{"formula": "ordered Sn0.5625Si0.4375", "sg": "#156", "case": "-0.75% biaxial strain in the (0001) plane", "xc": "DFT (r2SCAN)", "V/N [A^3/atom]": 27.8}
{"formula": "Sr2Fe4GeP3", "sg": "#38", "case": "+2.25% shear strain between [100] and [010]", "xc": "DFT (r2SCAN)", "nearest-neighbor distance averaged over all atoms [Å]": 2.383, "shortest Ge–X distance (X in the first shell) [Å]": 2.302, "maximum distance from Ge to its first-shell neighbors [Å]": 2.321}